Simulation summary

When a free-standing (011) film of 8 cation layers cut from polar orthorhombic (Pca21) Hf0.5Zr0.5O2 (polar axis c, Hf and Zr in alternate planes, 1×2 cell, with 3 × (OH⁻ added on the positive face and H⁺ added on the negative face) per 75 Å² cell) is calculated with PBEsol on r²SCAN+rVV10 geometries (remark: not checked against measurements; it may have no barrier to the lower form; sensitive to the arrangement of H; only metastable), the electron potential energy in vacuum outside the positive polar surface minus that outside the negative one is -0.20 eV.